According to DFT (LDA), the (100) surface of Hg4ZnTe5 (space group I-4m2) (7.0 Å film) has a calculated bandgap energy of 0.89 eV.
At the revTPSS level, Li2CdSiO4 (space group C2221) shows a calculated bandgap energy of 2.92 eV.
According to PBE+D3(BJ), an ultrathin sheet of monoclinic arsenic telluride (As2Te3) (space group C2/m, monoclinic) (1-layer) has a calculated bandgap energy of 0.67 eV. In experiments on bulk As2Te3 (C2/m), the band gap is 1.0 eV (298 K).
According to PBE0@PBE, orthorhombic SnSiO4 (space group Pmn21, orthorhombic) has a calculated bandgap energy of 4.26 eV.
At the DFT (r2SCAN) level, an ultrathin sheet of Hf2Sn2Se4Te3S shows a calculated bandgap energy of 0.00 eV.
According to DFT-PBEsol, triclinic Fe2SbAsS2 (space group P-1, triclinic) has a calculated bandgap energy of 0.55 eV.
At the hybrid DFT (HSE06) level, an ultrathin sheet of Si3AsP2 shows a calculated bandgap energy of 2.34 eV.
At the MS2 level, a rock-salt aluminum arsenide(001) slab (slab thickness = 13.1 Å) shows a calculated bandgap energy of 0.00 eV. Measurements on bulk AlAs (F-43m) find a band gap of 2.13 eV (indirect).
According to DFT-PBE, the (110) surface of tetragonal aluminum tantalate (AlTaO4) (space group I41md, tetragonal) (slab thickness = 9.2 Å) has a calculated bandgap energy of 3.02 eV.
According to vdW-DF-cx, the (100) surface of rutile-type PdF2 (space group P42/mnm) (12.0 Å film) has a calculated bandgap energy of 0.00 eV.
At the PBE+D3(BJ) level, an orthorhombic GeSi3O8(001) slab (space group Immm, orthorhombic) (slab thickness = 9.1 Å) shows a calculated bandgap energy of 2.14 eV.
At the DFT-PBE level, the (100) surface of CuSeS (space group Pca21) (9.0 Å film) shows a calculated bandgap energy of 0.00 eV. Experimentally, bulk CuSeS (phase not stated) has a band gap of 0 eV (a metal, no gap).
According to DFT-PBE, Nb4AsP3 (space group Cm) has a calculated bandgap energy of 0.00 eV.
At the DFT (LDA) level, the (10-10) surface of hexagonal titanium monoselenide (TiSe) (space group P63/mmc, hexagonal) (slab thickness = 8.7 Å) shows a calculated bandgap energy of 0.00 eV.
According to HSEsol, the (100) surface of rutile TiO2 (space group P42/mnm) (11.5 Å film) has a calculated bandgap energy of 3.62 eV. As measured, bulk TiO2 (rutile, P42/mnm) has a band gap of 3.1 eV (bulk).
At the HSE06@PBE level, a (010)-oriented slab of Ga2AlNP2 (roughly 7 angstroms thick, using the ordered phase's crystallographic axes, outermost phosphorus atoms replaced by arsenic) shows a calculated bandgap energy of 2.50 eV.